At the HSE06 level, the (110) surface of Mg3BN3 (P4/mmm) (8.7 Å film) shows a calculated band gap of 1.61 eV.

At the PET-OMAD-S (machine-learned potential) level, CdHgZn2S4 (No. 82) shows a transverse speed of sound in a polycrystal of 2.119 km/s and an elastic Debye temperature of 253.2 K.

According to r2SCAN+SOC, the (100) surface of LaAg3Al (I4mm) (8.6 Å film) (remark: doubtful: it includes the strain energy of another functional's geometry) has a surface energy of 0.97 J/m².

According to HSE06+D3(BJ), Ta3NbS8 (No. 166) (remark: doubtful: it includes the strain energy of another functional's geometry) has a formation energy of -1.22 eV per atom.

At the rev-vdW-DF2 level, a Si-on-W substitution in WAl12 (No. 204) (1 in 4) shows a density of states within about 0.4 eV of the Fermi level of 0.328 states/eV per atom.

According to r2SCAN+rVV10, a Mo-on-Al substitution (next to 6 Al and 6 Co) in Co2Al5 (No. 194) (1 in 20) has a density of states within about 0.4 eV of the Fermi level of 0.339 states/eV per atom.

According to PBEsol, a (100) film of Y2Mo2Ge2C (about 9 Å thick (on the ordered crystal's own axes), with Nb for the outermost Mo) has a density of states within about 0.2 eV of the Fermi level of 0.662 states/eV per atom.

According to PBEsol, TiNbFe4 (P-3m1) (remark: doubtful) has a magnetic moment of 0.20 μB per atom.